Calculated properties

At the r2SCAN+D3(BJ) level, Al₂O₁₁Si₃Sn in P1 shows a mean atomic volume of 13 Å³ per atom.
At the r2SCAN meta-GGA level, Al₃As₂InN₂ in P3m1 (biaxially strained by +0.5% in the (112̄0) plane) shows a density of states within about 0.2 eV of the Fermi energy of 0.057 states/eV per atom, an elastic strain energy of 0.480 meV per atom and an avg. in-plane stress (+ = tension) of 0.873 GPa.
According to DFT-LDA, Al₂As₃Ga in I4̄m2 (+2.4% biaxial strain in (110), no Poisson relaxation) has an elastic strain energy of 12.92 meV per atom and an avg. in-plane stress (+ = tension) of 3.690 GPa.
At the r2SCAN+SOC level, GeSn in Pmm2 shows a theoretical VBM–CBM gap of 0.0 eV.